HCl-exposed β-Si3N4(10-10) with 4.5 NH2/nm² and 4.5 NH/nm², after 3.0 HCl/nm² had adsorbed, cell area 1.32 nm² / r2SCAN+rVV10 / mean Bader charge per added hydrogen atom bonded to 1 N: 0.47 e / average H–N distance for added H with 1 bonded N neighbours: 1.038 Å
Cl-for-OH exchanged GaN(10-10) at 4.1 per nm², with one OH on each top Ga and one H on each top N before the exchange, cell area 0.99 nm² / r2SCAN+rVV10 / mean Bader charge per added chlorine atom bonded to 1 Ga: -0.62 e / average Cl–Ga distance for added Cl with 1 bonded Ga neighbours: 2.169 Å
initially bare TiN(100), after adsorbing 16.8 S per nm², 0.71 nm² cell / r2SCAN+rVV10 (remark: a rebuilt layer, which a real surface needn't reach; the slab may be too thin) / mean Bader charge per added sulfur atom bonded to 4 Ti: -1.03 e / average S–Ti distance for added S with 4 bonded Ti neighbours: 2.532 Å
HCl/m-WO3(001) at a coverage of 5.5 HCl per nm², starting from the clean surface, cell area 1.08 nm² / r2SCAN+rVV10 / mean Bader charge per added chlorine atom bonded to 1 W: -0.56 e / average Cl–W distance for added Cl with 1 bonded W neighbours: 2.422 Å